DFT results

Within PBE0-D3(BJ) on r²SCAN+rVV10 geometries, the reaction Si-O + HF → Si-F + H-O of one molecule with one Si-O bond in densified amorphous SiO2 (at one 1.65 Å bond picked for a low transition state, with the attacked Si bonded to 4 O, and the leaving O to 2 Si at an angle of 124° to the bond) (remark: barely checked against measurements; the glass is a bond-switching model; probably about 0.2 eV too low, to judge by coupled cluster on molecules) is found to have a saddle-point energy (isolated molecule + pristine glass taken as zero) of 0.52 eV and a barrier height from the molecule's lowest-energy configuration adjacent to the bond of 0.42 eV.

Within optB88-vdW//r²SCAN+rVV10, the reaction O-H* + Ru(EtCp)2 → O-Ru(EtCp)* + EtCpH (Ru(EtCp)2 = bis(ethylcyclopentadienyl)ruthenium) at a full inhibitor layer of aniline (bound by aniline + OH* → C6H6N* + H2O; 2.3 per nm²), less one molecule per cell, on hydroxylated m-ZrO₂(1̄11) slab carrying 4.5 bridging OH per nm² (1.33 nm² supercell) (remark: not checked against measurements; an unconfirmed saddle) is found to have a ΔE‡ relative to the separated reactants of 0.82 eV, a ΔE‡ (from the adsorbed state) of 2.29 eV and a shift of the transition-state energy by the inhibitor, inhibited less uninhibited surface, each at its best site of 0.29 eV.

Within rev-vdW-DF2//r²SCAN+rVV10, the reaction Mo(CO)6 → Mo(CO)5* + CO at a full inhibitor layer of methanesulfonic acid (bound by MeSO3H + OH* → CH3SO3* + H2O; 3.6 per nm²), less one molecule per cell, on amorphous Al₂O₃ surface bearing 7.2 OH groups per nm² (1.11 nm² supercell) (remark: not checked against measurements; from a constrained structure, not a true saddle; one patch of a glass that a learned potential made; the slab has a lower form) is found to have a ΔE‡ relative to the separated reactants of 1.41 eV and a ΔE‡ (from the adsorbed state) of 1.93 eV.

Within optB88-vdW//r²SCAN+rVV10, the reaction Hf(NMe2)4 → HfC8H24N4(H)* (in which the surface's O-H bond parts, with what it took from the surface in brackets; Hf(NMe2)4 = tetrakis(dimethylamido)hafnium) at a full inhibitor layer of methoxytrimethylsilane (bound by SiMe3(OMe) + H* → SiC3H9* + CH4O; 2.5 per nm²) on amorphous HfO2 with 6.7 OH per nm² (1.19 nm² cell) (remark: not checked against measurements; an unconfirmed saddle; one patch of a glass that a learned potential made) is found to have a ΔE‡ relative to the separated reactants of -0.79 eV, a ΔE‡ (from the adsorbed state) of 0.38 eV and a shift of the transition-state energy by the inhibitor, inhibited less uninhibited surface, each at its best site of 1.49 eV.